Simulation summary

crystal  symmetry  theory  result
Zr2Cu5Al  Pbam  r2SCAN meta-GGA  Zr 4d PDOS at EF (states/eV/Zr atom) 1.02; Cu 3d PDOS at EF (states/eV/Cu atom) 0.13; Al 3p PDOS at EF (states/eV/Al atom) 0.44
Mg4Zn7  C2/m  r2SCAN meta-GGA  Zn 3d PDOS at EF (states/eV/Zn atom) 0.005
Ca6Al2Bi  Immm  r2SCAN meta-GGA  Ca 3d PDOS at EF (states/eV/Ca atom) 0.50; Al 3p PDOS at EF (states/eV/Al atom) 0.65; Bi 6s PDOS at EF (states/eV/Bi atom) 0.014; Bi 6p PDOS at EF (states/eV/Bi atom) 0.13
CaPd2P2  P4/nmm  r2SCAN meta-GGA  Ca 3d PDOS at EF (states/eV/Ca atom) 0.25; Pd 4d PDOS at EF (states/eV/Pd atom) 0.32; P 3p PDOS at EF (states/eV/P atom) 0.43
Mg2Ag3Sn  P2/m  r2SCAN meta-GGA  Ag 4d PDOS at EF (states/eV/Ag atom) 0.027; Sn 5s PDOS at EF (states/eV/Sn atom) 0.066; Sn 5p PDOS at EF (states/eV/Sn atom) 0.41
RuBr3F  P2/c  r2SCAN+rVV10  Ru 4d PDOS at EF (states/eV/Ru atom) 0.94; Br 4p PDOS at EF (states/eV/Br atom) 0.25; F 2p PDOS at EF (states/eV/F atom) 0.050
TaRhGa  P63/mmc  r2SCAN meta-GGA  Ta 5d PDOS at EF (states/eV/Ta atom) 0.73; Rh 4d PDOS at EF (states/eV/Rh atom) 0.44; Ga 4s PDOS at EF (states/eV/Ga atom) 0.065; Ga 4p PDOS at EF (states/eV/Ga atom) 0.34
La4YMg5  P4/mmm  r2SCAN meta-GGA  La 5d PDOS at EF (states/eV/La atom) 1.58; La 4f PDOS at EF (states/eV/La atom) 0.11; Y 4d PDOS at EF (states/eV/Y atom) 1.52
La4Pd12Ag  Im-3m  r2SCAN meta-GGA  La 5d PDOS at EF (states/eV/La atom) 0.27; La 4f PDOS at EF (states/eV/La atom) 0.026; Pd 4d PDOS at EF (states/eV/Pd atom) 0.072; Ag 4d PDOS at EF (states/eV/Ag atom) 0.088
La2Zn2Si  C2/m  r2SCAN meta-GGA  La 5d PDOS at EF (states/eV/La atom) 1.20; La 4f PDOS at EF (states/eV/La atom) 0.086; Zn 3d PDOS at EF (states/eV/Zn atom) 0.012; Si 3p PDOS at EF (states/eV/Si atom) 0.16
PdCu3Zn4  I4/mmm  r2SCAN meta-GGA  Pd 4d PDOS at EF (states/eV/Pd atom) 0.16; Cu 3d PDOS at EF (states/eV/Cu atom) 0.073; Zn 3d PDOS at EF (states/eV/Zn atom) 0.006
Hf2GaAs3  P-4m2  r2SCAN meta-GGA  Hf 5d PDOS at EF (states/eV/Hf atom) 0.34; Ga 4s PDOS at EF (states/eV/Ga atom) 0.051; Ga 4p PDOS at EF (states/eV/Ga atom) 0.25; As 4s PDOS at EF (states/eV/As atom) 0.014; As 4p PDOS at EF (states/eV/As atom) 0.20
ordered Ba0.625Sr0.125Ca0.25  Cmcm  r2SCAN meta-GGA  Ba 5d PDOS at EF (states/eV/Ba atom) 0.87; Sr 4d PDOS at EF (states/eV/Sr atom) 0.81; Ca 3d PDOS at EF (states/eV/Ca atom) 0.43
Sc4GeSe3  I4/mmm  r2SCAN meta-GGA  Sc 3d PDOS at EF (states/eV/Sc atom) 0.72; Ge 4s PDOS at EF (states/eV/Ge atom) 0.002; Ge 4p PDOS at EF (states/eV/Ge atom) 0.10; Se 4p PDOS at EF (states/eV/Se atom) 0.052
LaMn2Ni3  P6/mmm  r2SCAN meta-GGA  La 5d PDOS at EF (states/eV/La atom) 0.43; La 4f PDOS at EF (states/eV/La atom) 0.079; Mn 3d PDOS at EF (states/eV/Mn atom) 0.29; Ni 3d PDOS at EF (states/eV/Ni atom) 0.36
Sr2AuIn8  P4/mmm  r2SCAN meta-GGA  Sr 4d PDOS at EF (states/eV/Sr atom) 0.49; Au 5d PDOS at EF (states/eV/Au atom) 0.12; In 5s PDOS at EF (states/eV/In atom) 0.10; In 5p PDOS at EF (states/eV/In atom) 0.40
ScMg3Ag  Pnma  r2SCAN meta-GGA  Sc 3d PDOS at EF (states/eV/Sc atom) 1.55; Ag 4d PDOS at EF (states/eV/Ag atom) 0.033
BaPtSn2  R-3m  r2SCAN meta-GGA  Ba 5d PDOS at EF (states/eV/Ba atom) 0.46; Pt 5d PDOS at EF (states/eV/Pt atom) 0.16; Sn 5s PDOS at EF (states/eV/Sn atom) 0.016; Sn 5p PDOS at EF (states/eV/Sn atom) 0.33
Y3SbP2  P-3m1  r2SCAN meta-GGA  Y 4d PDOS at EF (states/eV/Y atom) 0.18; Sb 5s PDOS at EF (states/eV/Sb atom) 0.001; Sb 5p PDOS at EF (states/eV/Sb atom) 0.28; P 3p PDOS at EF (states/eV/P atom) 0.055
Nb5Ga  Cmmm  r2SCAN meta-GGA  Nb 4d PDOS at EF (states/eV/Nb atom) 0.84; Ga 4s PDOS at EF (states/eV/Ga atom) 0.028; Ga 4p PDOS at EF (states/eV/Ga atom) 0.28
HfZr2Ir  I-42m  r2SCAN meta-GGA  Hf 5d PDOS at EF (states/eV/Hf atom) 0.88; Zr 4d PDOS at EF (states/eV/Zr atom) 1.05; Ir 5d PDOS at EF (states/eV/Ir atom) 0.27
RhPdZn6  Fmmm  r2SCAN meta-GGA  Rh 4d PDOS at EF (states/eV/Rh atom) 0.55; Pd 4d PDOS at EF (states/eV/Pd atom) 0.17; Zn 3d PDOS at EF (states/eV/Zn atom) 0.009
Zr3Bi  P21/m  r2SCAN meta-GGA  Zr 4d PDOS at EF (states/eV/Zr atom) 0.93; Bi 6s PDOS at EF (states/eV/Bi atom) 0.016; Bi 6p PDOS at EF (states/eV/Bi atom) 0.17
Pt2GaSn  P-6m2  r2SCAN meta-GGA  Pt 5d PDOS at EF (states/eV/Pt atom) 0.19; Ga 4s PDOS at EF (states/eV/Ga atom) 0.067; Ga 4p PDOS at EF (states/eV/Ga atom) 0.33; Sn 5s PDOS at EF (states/eV/Sn atom) 0.065; Sn 5p PDOS at EF (states/eV/Sn atom) 0.39